Task: estimate the rev-vdW-DF2 result for ordered Si0.5Sn0.5 (Amm2).
Answer: D(E) averaged from about 0.2 eV below to about 0.2 eV above EF 0.093 states/eV per atom

Q: What does r²SCAN+SOC give for Zn3Au4Zr (P4/mmm)?
A: The D(E) averaged from about 0.2 eV below to about 0.2 eV above EF is 0.467 states/eV per atom.